| crystal | case | functional | remark | intensity-weighted band centre (harmonic) [cm-1] |
|---|---|---|---|---|
| α-cristobalite SiO2(101) with 4.9 single silanols per nm² | band of the bend of OH bonded to Si (mixed with the Si-O stretch of OH bonded to Si; 3 modes per cell) at the reacting site after the step O-H* + MoCl5 → O-MoCl4* + HCl, 1.6 nm² cell | r2SCAN+rVV10 | such values missed their lab check in r2SCAN+rVV10; the product may have lower forms | 876 |